crystal & symmetry & system & theory & remark & top optical phonon [cm⁻¹] \\
\hline
MgTe & R3m & -0.5% biaxial strain in the (0001) plane & r²SCAN & without LO-TO splitting & 276 \\